Calculated properties

crystal; space group; case; functional; result; measured
rock salt MgO; -; (001) in-plane biaxial strain of +0.8%; DFT-PBEsol; "density 3.549 g/cm³; mean distance to the nearest neighbour 2.095 Å; shortest distance from O to its first shell of neighbours 2.095 Å; longest distance from O to its first shell of neighbours 2.122 Å; strain normal to the (001) plane -0.479 %"; unstrained MgO (periclase, Fm-3m): density = 3.56 g/cm³
ordered Mg0.75Cd0.25CuO2; Amm2; -; DFT-PBE; "density 4.957 g/cm³; mean distance to the nearest neighbour 1.997 Å; lattice constant a 3.766 Å; lattice constant b 8.209 Å; lattice constant c 12.30 Å; mean distance from the Cu site to its 4 nearest neighbours 1.997 Å"; -
V2Hf3N5; Immm; -; DFT-PBE; "density 10.84 g/cm³; mean distance to the nearest neighbour 2.189 Å; lattice constant a 3.124 Å; lattice constant b 4.437 Å; lattice constant c 15.64 Å; mean distance from the V site to its 6 nearest neighbours 2.206 Å"; -
AlYO3; R-3c; -; DFT-PBEsol; "density 5.418 g/cm³; mean distance to the nearest neighbour 1.956 Å; lattice constant a 5.256 Å; lattice constant c 12.60 Å; shortest distance from Al to another atom 1.888 Å"; AlYO3 (Pnma): density = 5.37 g/cm³ (298 K, Ce-activated)
GaBiSb2Te6; R3m; -; r²SCAN+D3(BJ); "density 6.744 g/cm³; mean distance to the nearest neighbour 2.978 Å; lattice constant a 4.238 Å; lattice constant c 61.16 Å; mean distance from the Ga site to its 6 nearest neighbours 2.914 Å"; -
CdHgZnS3; P3m1; -; DFT-PBEsol; "density 5.686 g/cm³; mean distance to the nearest neighbour 2.425 Å; lattice constant a 4.015 Å; lattice constant c 9.924 Å; mean distance from the S site to its 4 nearest neighbours 2.469 Å"; -
ordered Cd0.25Hg0.75S0.5Se0.5; P3m1; -; DFT-PBE; "density 6.793 g/cm³; mean distance to the nearest neighbour 2.634 Å; lattice constant a 4.324 Å; lattice constant c 14.14 Å; mean distance from the Hg site to its 4 nearest neighbours 2.659 Å"; -
InSr; Pm-3m; -; DFT (r2SCAN); "density 5.016 g/cm³; lattice constant a 4.062 Å"; -
Al2In6N7Sb; Cm; -; DFT-PBE; "density 6.059 g/cm³; mean distance to the nearest neighbour 2.111 Å; lattice constant a 25.03 Å; lattice constant b 3.477 Å; lattice constant c 6.252 Å; β of the conventional cell 104.1 °"; -
tetradymite-type Bi2SeTe2; R-3m; -; r²SCAN+D3(BJ); "density 7.584 g/cm³; mean distance to the nearest neighbour 3.052 Å; lattice constant a 4.303 Å; lattice constant c 30.82 Å; shortest distance from Bi to another atom 3.042 Å"; density = 8.08 g/cm³ (kawazulite, calculated from X-ray cell), a = 4.28, c = 29.86 Å (tetradymite type, hexagonal axes)
Nb8N5; P4/mmm; -; DFT-PBEsol; "density 8.393 g/cm³; mean distance to the nearest neighbour 2.152 Å; lattice constant a 4.307 Å; lattice constant c 8.672 Å; mean distance from the Nb site to its first shell of neighbours 2.157 Å"; -
TaLi2PO6; R3; -; DFT-PBEsol; "density 6.026 g/cm³; mean distance to the nearest neighbour 1.790 Å; lattice constant a 4.914 Å; lattice constant c 12.72 Å; mean distance from the P site to its 6 nearest neighbours 1.711 Å"; -
epsilon-FeSi-type NiSi; -; -1.2% [001] uniaxial strain; DFT-PBEsol; "density 6.470 g/cm³; mean distance to the nearest neighbour 2.341 Å; shortest distance from Ni to its first shell of neighbours 2.341 Å; longest distance from Ni to its first shell of neighbours 2.425 Å; mean transverse strain 0.504 %"; unstrained NiSi (orthorhombic, Pnma): density = 5.97 g/cm³ (calculated from X-ray lattice constants)
CoRuCr6N2; P4/mmm; -; DFT-PBE; "density 7.678 g/cm³; mean distance to the nearest neighbour 2.044 Å; lattice constant a 3.783 Å; lattice constant c 7.555 Å; mean distance from the Co site to its 12 nearest neighbours 2.666 Å"; -
Mg2AsTe2; P6_3/mmc; -; PBE+D3(BJ); "density 5.138 g/cm³; mean distance to the nearest neighbour 2.812 Å; lattice constant a 4.076 Å; lattice constant c 17.02 Å; mean distance from the As site to its 6 nearest neighbours 2.764 Å"; -
NaSb2; C2/m; -; DFT (r2SCAN); "density 4.428 g/cm³; mean distance to the nearest neighbour 2.966 Å; lattice constant a 11.76 Å; lattice constant b 4.089 Å; lattice constant c 8.339 Å; β of the conventional cell 94.24 °"; -
Mg3Zn5O8; Pm; -; DFT-PBE; "density 4.466 g/cm³; mean distance to the nearest neighbour 1.991 Å; lattice constant a 7.729 Å; lattice constant b 3.295 Å; lattice constant c 7.729 Å; β of the conventional cell 94.45 °"; -
Ag2AuSb3; Fmm2; -; DFT-PBEsol; "density 9.887 g/cm³; mean distance to the nearest neighbour 2.822 Å; lattice constant a 5.571 Å; lattice constant b 10.23 Å; lattice constant c 9.174 Å; mean distance from the Sb site to its 15 nearest neighbours 3.352 Å"; -
Li7AgO4; R-3m; -; DFT-PBEsol; "density 2.437 g/cm³; mean distance to the nearest neighbour 1.816 Å; lattice constant a 5.969 Å; lattice constant c 14.60 Å; mean distance from the Li site to its 2 nearest neighbours 1.803 Å"; -
A15 SnNb3; -; -; DFT-PBE; "density 8.781 g/cm³; mean distance to the nearest neighbour 2.737 Å; lattice constant a 5.317 Å; mean distance from the Sn site to its 12 nearest neighbours 2.972 Å"; density = 8.92 g/cm³, a = 5.289 Å (beta-W type, polycrystal, X-ray diffraction)
rock salt HfN; Fm-3m; (001) in-plane biaxial strain of +1.2%; DFT-PBEsol; "density 13.85 g/cm³; mean distance to the nearest neighbour 2.235 Å; shortest distance from N to its first shell of neighbours 2.235 Å; longest distance from N to its first shell of neighbours 2.272 Å; strain normal to the (001) plane -0.448 %"; unstrained HfN (fcc, Fm-3m): density = 13.94 g/cm³
Ga2In4Sb3As3; Cm; -; DFT-PBEsol; "density 5.600 g/cm³; mean distance to the nearest neighbour 2.625 Å; lattice constant a 19.02 Å; lattice constant b 4.374 Å; lattice constant c 8.708 Å; β of the conventional cell 103.2 °"; -
Ti2PbCaO5Te; Amm2; -; DFT-PBE; "density 5.190 g/cm³; mean distance to the nearest neighbour 2.057 Å; lattice constant a 3.615 Å; lattice constant b 9.462 Å; lattice constant c 10.30 Å; mean distance from the Te site to its 2 nearest neighbours 2.891 Å"; -
GdLaO3; P3m1; -; DFT-PBEsol; "density 7.662 g/cm³; mean distance to the nearest neighbour 2.335 Å; lattice constant a 3.810 Å; lattice constant c 5.932 Å; mean distance from the La site to its 4 nearest neighbours 2.380 Å"; -